First-principles data

Formula & Symmetry & Method & Density of states within about 0.2 eV of the Fermi level [states/eV per atom] & Mean Fermi velocity [10⁵ m/s] \\
\hline
tetragonal AlTa2 & #139 & rev-vdW-DF2 & 0.968 & 3.010 \\